{"formula": "tetragonal Br3 Eu1 Sb1 Sr2", "sg": "P4/mmm", "xc": "r2SCAN+U", "Curie–Weiss temperature [K]": -22}